reaction MoF₆* + Si* → MoF₅* + SiF* on Mo/Si-terminated tetragonal MoSi₂(110); optB88-vdW//rev-vdW-DF2 (remark: the same calculation in rev-vdW-DF2 missed its lab check; a lower path, on which other bonds change too, may exist; the barrier may be too low, as DFT didn't follow the whole path); barrier height from the separately adsorbed reactants: 0.75 eV
reaction Mo(CH2CHCH2)Cp(CO)2* + O* → Mo(cyclo[CCHCHCHCH])(CH2CHCH2)(CO)2* + OH* on Mo(110) precovered with 9.1 O per nm², lateral cell area: 1.75 nm²; RPBE//rev-vdW-DF2; barrier height from the separately adsorbed reactants: 2.34 eV
step in which adsorbed CCCHO and adsorbed O react to give adsorbed CCCO and adsorbed OH on Rh(100); r²SCAN+rVV10//rev-vdW-DF2 (remark: the same calculation in rev-vdW-DF2 missed its lab check); barrier height from the separately adsorbed reactants: 1.69 eV
reaction Ir(EtCp)(CO)2* + O* → Ir(CO)2* + cyclo[C(CH2CH3)(O)CHCHCHCH]* on Ir(111) precovered with 7.4 O per nm², lateral cell area: 1.61 nm²; optB88-vdW//rev-vdW-DF2 (remark: the same calculation in rev-vdW-DF2 missed its lab check on clean surfaces' barriers; the barrier may be too low, as DFT didn't follow the whole path; DFT didn't follow the whole path); barrier height from the separately adsorbed reactants: 1.61 eV